We ran r2SCAN+rVV10 on GaSnTaO6 in Pnc2, orthorhombic and found that its magnetic moment is 0.00 μB per atom. We ran HSE06 on MgCd2ZnTe4 in I-42m and found that its magnetic moment is 0.00 μB per atom. We ran LDA on Ba12Lu5Bi9O42 in C2/m, monoclinic and found that its magnetic moment is 0.00 μB per atom. We ran r2SCAN on Bi2O3 in P3221 and found that its magnetic moment is 0.00 μB per atom. When VSiO3 in R-3 is calculated with HSE06, the magnetic moment is 0.00 μB per atom. When MnZrO3 in Ibca, orthorhombic is calculated with r2SCAN+U, the magnetic moment is 0.00 μB per atom. When Lu4O5 in C2/m, monoclinic is calculated with r2SCAN, the magnetic moment is 0.00 μB per atom. When SrMoAs2 in I-42d, tetragonal is calculated with r2SCAN+rVV10, the magnetic moment is 0.50 μB per atom. We ran r2SCAN on CuMnS4 in P21/c and found that its magnetic moment is 0.69 μB per atom. When Sc3MoN5 in P-1, triclinic is calculated with r2SCAN, the magnetic moment is 0.00 μB per atom. When Cs35Au36 in Pmm2, orthorhombic is calculated with r2SCAN, the magnetic moment is 0.00 μB per atom. When CuMg2InSe4 in I-4, tetragonal is calculated with r2SCAN+rVV10, the magnetic moment is 0.00 μB per atom. When Cr3BeP2 in Pmc21, orthorhombic is calculated with r2SCAN, the magnetic moment is 0.00 μB per atom. When Ni4Pd3Cu in P4mm is calculated with r2SCAN (remark: the magnetic order is undecided), the magnetic moment is 0.42 μB per atom. We ran r2SCAN+U+rVV10 on NiCo5O12 in C2/m, monoclinic and found that its magnetic moment is 0.00 μB per atom. We ran r2SCAN+rVV10 on Ba2Mg3O5 in Pmmn, orthorhombic and found that its magnetic moment is 0.00 μB per atom. We ran r2SCAN on Ca2WAl in P-1, triclinic and found that its magnetic moment is 0.00 μB per atom. We ran r2SCAN+rVV10 on NbCo2As3 in P21/c and found that its magnetic moment is 0.00 μB per atom. When Zn2AlPN4 in Pmn21, orthorhombic is calculated with r2SCAN+rVV10, the magnetic moment is 0.00 μB per atom. We ran r2SCAN+U on FeGaAlRhO6 in R3, rhombohedral and found that its magnetic moment is 0.50 μB per atom. We ran r2SCAN on NbMnAuSnSi in Cm, monoclinic (remark: the magnetic order is undecided) and found that its magnetic moment is 0.83 μB per atom. When Be3P4 in C2221, orthorhombic is calculated with r2SCAN+rVV10, the magnetic moment is 0.00 μB per atom. When Hf6AlP2 in Pnma, orthorhombic is calculated with r2SCAN+rVV10, the magnetic moment is 0.00 μB per atom. When Heusler Pd2TiSn in Fm-3m, cubic is calculated with r2SCAN+rVV10, the magnetic moment is 0.00 μB per atom. We ran r2SCAN on CuHfVO5 in C2/m, monoclinic and found that its magnetic moment is 0.00 μB per atom. When Zr2Ir6B in Fm-3m, cubic is calculated with r2SCAN, the magnetic moment is 0.00 μB per atom. When CsTaSe3 in P63/mmc, hexagonal is calculated with HSEsol, the magnetic moment is 0.00 μB per atom. We ran r2SCAN+rVV10 on CuAsF5 in P21 and found that its magnetic moment is 0.00 μB per atom. When CrNb2O6 in P42/mnm, tetragonal is calculated with r2SCAN+U, the magnetic moment is 0.00 μB per atom. When FeTiO3F in P41 is calculated with r2SCAN+U, the magnetic moment is 0.00 μB per atom. When PdHf2O6 in P21/c is calculated with r2SCAN, the magnetic moment is 0.00 μB per atom. When CdTe (cadmium(II) telluride) in Pa-3, cubic is calculated with r2SCAN+rVV10, the magnetic moment is 0.00 μB per atom.